1. HfZr₂O in #52, (010)-oriented surface: r2SCAN+rVV10 surface energy per unit area 2.2 J/m2
2. Y2O2(O2) in C2/m: derived from HSE06, and from the study of doping limits (r2SCAN, against HSE06's band edges) doping-limit window width 2.63 eV